Calculated properties

Rb2InBiBr6 (rubidium indium bismuth bromide) (space group Fm-3m), using the Rb2InBiI6 cell parameters | DFT (r2SCAN) | median ħω of optical transitions: 4.557 eV
Y2ZnSnO6 (space group C2/m) | TASK | median ħω of optical transitions: 10.32 eV
2H-tungsten diselenide | DD-RSH-CAM | median ħω of optical transitions: 4.818 eV
Ag2ZnSiO4 (space group I-4) | DFT (PBEsol) | median ħω of optical transitions: 6.855 eV
Al2GeS (space group I-42d) | HSE06+BSE | median ħω of optical transitions: 4.088 eV
TaReTe4 (space group Pmmn) | HSEsol | median ħω of optical transitions: 3.520 eV
lanthanum gallate (LaGaO3) (space group Pm-3m) | DFT (r2SCAN) | median ħω of optical transitions: 8.634 eV
cadmium metastannate (CdSnO3) (space group R-3c), -1% (0001) biaxial strain | DFT (PBEsol) | median ħω of optical transitions: 7.530 eV | strain energy: 2.847 meV/atom | direction-averaged in-plane stress σip (positive for tension): -3.520 GPa
ScInC3N6 (space group Cm), on the lattice of YScC3N6 | DFT (PBEsol) | median ħω of optical transitions: 5.500 eV
KBaHgSb (potassium barium mercury antimonide) (space group P-43m) | DFT (PBEsol) | median ħω of optical transitions: 1.730 eV | energy relative to the F-43m ordering: 12.52 meV/atom | direction-averaged hole mass mh (harmonic mean): 0.316 mₑ
RaO (space group P63/mmc) | HSE06+BSE | median ħω of optical transitions: 6.650 eV
Cs2AuRhCl6 (cesium gold rhodium chloride) (space group Fm-3m) | EV93 | median ħω of optical transitions: 1.945 eV
indium selenide chloride (InSeCl) (space group Pmmn), using the ScSeCl cell parameters | rev-vdW-DF2 | median ħω of optical transitions: 4.681 eV
WTeO6 (space group P3) | HSEsol | median ħω of optical transitions: 6.561 eV
strontium stannate (SrSnO3) (space group Imma), +2% (100) biaxial strain | DFT (PBEsol) | median ħω of optical transitions: 7.889 eV | direction-averaged in-plane stress σip (positive for tension): 5.806 GPa
SnPb5O8 (tin lead oxide) (space group P-1) | MVS | median ħω of optical transitions: 5.961 eV
InAlCl6 (indium aluminum chloride) (space group C2), [100] axis strained by +1.5%, remaining dimensions unchanged | EV93 | median ħω of optical transitions: 9.791 eV
B4BiAsSb2 (space group Amm2) | DFT-LDA | median ħω of optical transitions: 4.506 eV
Ge5STe4 (space group R-3m) | mTASK | median ħω of optical transitions: 1.472 eV
CaLaBiZrO6 (space group R3), using the SrLaBiZrO6 cell parameters | DFT (r2SCAN) | median ħω of optical transitions: 7.456 eV
lead(II) sulfide (PbS) (space group Cmcm), 4 GPa | HSE06+BSE | median ħω of optical transitions: 3.177 eV
InGa2AlSb4 (indium gallium aluminum antimonide) (space group Aem2) | hybrid DFT (HSE06) | median ħω of optical transitions: 3.760 eV
CuHg2AlTe4 (copper mercury aluminum telluride) (space group Pmn21), uniaxial strain ε = -2% along [100] | DFT (PBEsol) | median ħω of optical transitions: 3.168 eV | strain energy: 2.016 meV/atom | uniaxial stress (tension positive): -1.041 GPa
TiSeS4 (space group P2/m), -3.6% (100) biaxial strain | DFT (r2SCAN) | median ħω of optical transitions: 2.539 eV